DFT results

According to DFT-r2SCAN, a neutral Zn-on-Rh antisite defect (4-fold site) in SrRh2Zn2 intermetallic in I4/mmm (30 atoms per supercell) has a density of states within about 0.4 eV of the Fermi level of 0.453 states/eV per atom. At the OFR2 level, a Ta atom occupying a Zr lattice site in Zr2FePd9 intermetallic in P4/mmm (substitution level 1/4) shows a density of states within about 0.4 eV of the Fermi level of 0.401 states/eV per atom, a spin polarisation near the Fermi level of -36.39 %, a net spin moment of the cell of 8.716 μB and a largest spin moment on one atom of 3.436 μB. According to DFT-r2SCAN, Ti2NbZn intermetallic in P4/mmm has a density of states within about 0.4 eV of the Fermi level of 0.961 states/eV per atom. At the DFT-r2SCAN level, an As atom occupying a Si lattice site (site 2 of 2) in calcium palladium silicide CaPd3Si2 in Imm2 (substitution level 1/12) shows a density of states within about 0.4 eV of the Fermi level of 0.350 states/eV per atom. According to TM, VMo intermetallic in Pm-3m has a density of states within about 0.4 eV of the Fermi level of 0.870 states/eV per atom. According to DFT-r2SCAN, a neutral Ti-on-Ru antisite defect (next to 4 Al, 1 Nb and 3 Ti) in Ti2NbRu6Al3 intermetallic in C2/m (24 atoms per supercell) has a density of states within about 0.4 eV of the Fermi level of 0.483 states/eV per atom. At the LDA+U level, Cu2SiGeO6 in Pmm2 shows a density of states within about 0.4 eV of the Fermi level of 0.385 states/eV per atom. At the DFT-HSE06 level, the zirconium nickel silicide Zr2NiSi3 in Fmmm shows a density of states within about 0.4 eV of the Fermi level of 0.204 states/eV per atom.